Calculated properties

[r2SCAN] Mo4Ti3ZrSi8 (No. 5), Ti_Mo[0] defect (next to 6 Si), calculated in a cell of 32 atoms: electronic DOS in a window of about ±0.4 eV centered on the Fermi energy = 0.584 states/eV per atom
[vdW-DF-cx] Cu5Au2Pd (No. 123), Hg_Au defect (next to 12 Cu), dopant: Hg, 25%: electronic DOS in a window of about ±0.4 eV centered on the Fermi energy = 0.264 states/eV per atom
[PBEsol] TiSi (titanium monosilicide) (No. 65), V_Ti[0] defect, calculated in a cell of 32 atoms: electronic DOS in a window of about ±0.4 eV centered on the Fermi energy = 0.644 states/eV per atom
[PBE] Nb2TeSSe2, sheet: electronic DOS in a window of about ±0.4 eV centered on the Fermi energy = 0.532 states/eV per atom